Simulation summary

Sc6SiTe4S [C2/m, No. 12]; PET-MAD-S 1.6 (machine-learned potential); bulk modulus B0: 61 GPa
Al4Pt3 [R-3m, No. 166]; MS-PBEl; atomic volume: 15.5 A^3/atom
Cr2VTiN4 [Pmmm, No. 47], under an applied pressure of 4 GPa; r2SCAN meta-GGA; DOS within ~0.2 eV of EF: 0.559 states/eV per atom; spin polarization ratio near the Fermi energy: 54.10 %; largest single-site spin moment (m_max): 2.764 Bohr magnetons
V5Se2S2 [C2/m], +1.2% biaxial strain in the (001) plane; r2SCAN meta-GGA; computed bandgap: 0.00 eV
Pb3Te2Br2 [C2/m, No. 12], (001) in-plane biaxial strain of +1.5%, no out-of-plane cell relaxation; r2SCAN meta-GGA; median optical transition energy E_med: 3.333 eV; strain-induced change in total energy: 2.629 meV/atom; avg. in-plane stress (+ = tension): 0.746 GPa
CdAg2SiS2Se2 [C2, No. 5], (001) in-plane biaxial strain of +1.6%, no out-of-plane cell relaxation; HSE06 hybrid DFT; computed bandgap: 1.68 eV
NaCl-type neptunium monosulfide; GGA-PBEsol (remark: without LO-TO splitting); top zone-centre optical mode: 312 cm-1
2H-tungsten(IV) telluride; MN12-SX; computed bandgap: 1.29 eV; vs expt.: WTe2 (1T', 6-layer polytype): band gap = 0.06 eV (quantum spin Hall monolayer on bilayer graphene/6H-SiC, scanning tunneling spectroscopy)
Fe2ScY5O2 [Amm2, No. 38], lattice parameters set to Y5ScGa2O2 values; HSE06 hybrid DFT; computed bandgap: 0.00 eV
mercury monobromide [I4/mmm, No. 139]; HLE17; harmonic mean of the directional hole effective masses: 1.469 mₑ
TiBi2Cu2O4SeS [Cmcm, No. 63]; GGA-PBEsol (remark: doubtful: the gap is so narrow that the bands may be inverted); conduction-band effective mass: 1.86 mₑ
ZnCu6O8 [Fm-3m, No. 225]; GGA-PBEsol; atomic volume: 12.2 A^3/atom
Ge2Bi2Se5, sheet, biaxial in-plane strain ε = +1%; TPSS; computed minimum direct band gap: 0.838 eV
HgGa6Al [P4/mmm], at 10 GPa; r2SCAN meta-GGA (remark: doubtful); DOS within ~0.2 eV of EF: 0.293 states/eV per atom
Ta3NbW2Ag2 [Pmm2], at 3 GPa; MACE-MPA-0 (machine-learned potential); atomic volume: 17.3 A^3/atom
A15 AuTa3, -3% equibiaxial strain in (111); HSE06 hybrid DFT; computed bandgap: 0.00 eV; vs expt.: unstrained AuTa3 (A15, Pm-3n): band gap = 0 eV (a metal, no gap)